Simulation summary

clean InP (110), reaction As2(g) → As2* (adsorption of a growth species), 1.47 nm² supercell by ωB97M-V//r2SCAN+rVV10 (remark: not checked against measurements) => adsorption energy (negative if bound) -1.03 eV